First-principles data

Q: What does transition-state theory on optB88-vdW//r2SCAN+rVV10 give for the reaction Hf(NMe2)4 → C8H23HfN4* + H* (by C-H scission; Hf(NMe2)4 = tetrakis(dimethylamido)hafnium) at a full inhibitor layer of (dimethylamino)dimethyl(octyl)silane (bound by SiMe2(nOct)(NMe2) → SiC12H28N* + ½ H2; 1.3 per nm²), less one molecule per cell, on pristine Cu(111) (1.48 nm² cell, gas at 10 Pa) (remark: not checked against measurements; with estimated vibrations)?
A: The Arrhenius activation energy at 250 °C, relative to the adsorbed state is 0.82 eV, the log10[k(250 °C)/s⁻¹] for the adsorbed precursor state reacting is 5.2, the log10 of the rate constant of the reverse reaction in s⁻¹ at 250 °C is 12.2 and the log10 of the reactive uptake coefficient at 250 °C is -2.6.

Task: estimate the LAK + Landauer transport result for S at the Σ3 [1-10] symmetric tilt grain boundary with (111) boundary plane in bcc Mo (interstitial, 2.91 solute atoms per nm²) (remark: the same calculation in r2SCAN missed its lab check on pure metals' clean boundaries; may not be converged).
Answer: additional specific resistance due to the solute 0.225 fΩ m², areal resistance 1.03 fΩ m², average electron reflection coefficient 54.5 % and area-normalised Landauer conductance, G/A 0.5283 ×10¹⁵ S/m²

Q: What does DFT (r2SCAN) give for an O atom (bonded to 3 In; 3.29 Å from the defect) at interstitial H (charge -1; as H on metal; nearest metals In at 1.9 Å, In at 2.0 Å, Ga at 3.2 Å, Ga at 3.3 Å and Ga at 3.4 Å) in amorphous InGaZnO4 (remark: such values missed their lab check; a learned potential made the glass; usually not the lowest form at this charge; includes a lasting rearrangement of the glass)?
A: The ¹⁷O NMR quadrupolar coupling parameter C_Q is 4.79 MHz and the asymmetry ηQ of the quadrupole coupling tensor is 0.50.

Task: estimate the TASK on r2SCAN geometries result for cubic SiC (3C, F-43m) doped with 7.6×10²⁰ cm⁻³ N (1.56% of the Si sites) (periodic array of neutral dopants, at the undoped r2SCAN lattice, site symmetry 3m, no spin-orbit coupling) (remark: not checked against measurements).
Answer: calculated mean energy of the majority-spin N p level in the gap (above the valence band edge) 1.09 eV, calculated bottom of the majority-spin N p level in the gap (above the valence band edge) 0.89 eV, calculated top of the majority-spin N p level in the gap (above the valence band edge) 1.17 eV, occupancy f of the majority-spin gap level with N p character 100 % and share on N of the majority-spin N p level in the gap 34 %

Q: What does PBE0-D3(BJ)/SMD//B3LYP-D4 with no outer waters give for the aqueous conversion of [Cu(C2H3N3)(H2O)5]²⁺ (octahedral, doublet, ligand bound by 1 ring N, protonated at ring N) to [Cu(C2H3N3)(H2O)4]²⁺ (square pyramidal, doublet, ligand bound by 1 ring N, protonated at ring N) (balanced by liquid water; ligand, in any protonation state: 1,2,3-triazole) (remark: not checked against measurements)?
A: The standard Gibbs free energy change at 25 °C is 5.8 kJ mol⁻¹.

Task: estimate the r2SCAN+rVV10//rev-vdW-DF2 result for loss of one H atom from adsorbed CH3NH to the surface, forming CH3N* and H*, on Si-terminated NbSi2(10-12) (remark: the same calculation in rev-vdW-DF2 missed its lab check).
Answer: energy barrier for the surface reaction from the adsorbed initial state 1.38 eV

Task: estimate the harmonic transition-state theory on RPBE//rev-vdW-DF2 result for the reaction MoOI2* → MoOI* + I* on Si-terminated tetragonal MoSi2(112) (remark: the surface itself rearranges; no saddle, as the path falls straight to the products).
Answer: base-10 logarithm of the forward reaction rate constant in s⁻¹ at 200 °C 13.0, base-10 logarithm of the forward reaction rate constant in s⁻¹ at 300 °C 13.1, base-10 logarithm of the forward reaction rate constant in s⁻¹ at 400 °C 13.1 and log10(k_rev/s⁻¹) at 300 °C, per site at unit coverages 6.5

Q: What does LAK give for hexagonal Laves phase LuRe2 (r2SCAN structure)?
A: The vF (Fermi-surface average) is 4.88 ×10⁵ m/s.

Task: estimate the rev-vdW-DF2 result for CH3 adsorbed on Al/Ir-terminated IrAl(110) (1.02 nm² cell) (remark: not checked against measurements).
Answer: mean energy of adsorption per adsorbed species at 9.8 nm⁻² (more negative = stronger binding, zero = unbound) -1.84 eV, mean energy of adsorption per adsorbed species at 10.8 nm⁻² (more negative = stronger binding, zero = unbound) -1.69 eV and mean energy of adsorption per adsorbed species at 11.7 nm⁻² (more negative = stronger binding, zero = unbound) -1.55 eV

Q: What does transition-state theory on ωB97M-V//r2SCAN+rVV10 give for the reaction N-H* + MoF6 → N-MoF5* + HF on AlN(0001) with 3/4 ML NH2 and 1/4 ML NH3 on the top-layer Al atoms (1.00 nm² cell, gas at 10 Pa) (remark: not checked against measurements; other bonds change too; the polar slab has an unscreened field)?
A: The EA (Arrhenius) for volatile product desorption at 250 °C is 0.52 eV and the lg(k_des/s⁻¹) for gaseous product desorption, T = 250 °C is 10.0.

Task: estimate the r2SCAN+rVV10 result for the reaction [C2H2N3]* + Mo(CO)6 → [C2H2N3]Mo(CO)5* + CO at a full inhibitor layer of 1,2,4-triazole (bound by triazole + OH* → C2H2N3* + H2O; 3.4 per nm²), less one molecule per cell, on amorphous SiO2 with 4.1 OH/nm² (1.45 nm² cell) (remark: not checked against measurements; from a constrained structure, not a true saddle; one patch of a glass that a learned potential made; the slab has a lower form).
Answer: ETS − E(separated reactants) 0.71 eV and surface reaction barrier starting from the adsorbed state 1.40 eV

Q: What does DFT (PBEsol) give for a random distribution of molybdenum vacancies in Mo2N [I41/amd, No. 141] (12.0 per 100 lattice sites, or 18% of the Mo sites) (remark: the perfect host distorts too; even the perfect host changes shape in PBEsol, so it may not keep this structure)?
A: The mass per unit volume is 8.32 g cm⁻³ and the ΔV/V0 vs. the defect-free crystal with equal site count (uncertainty ≥ 0.5 percentage points) is -4.0 %.